First-principles data

Calculations on the reaction CH2CHC(O)CHC* → CHCHC(O)CHC* + H* on Ru(0001) with rev-vdW-DF2 yield a stretched C-H bond length in the TS geometry (bond breaking) of 1.59 Å, a magnitude of the imaginary vibrational wavenumber at the saddle point, slab kept rigid of 833 cm-1, a transition-state net Bader charge of the adsorbate of -1.27 e and a zero-point energy correction to the forward activation energy of -0.16 eV.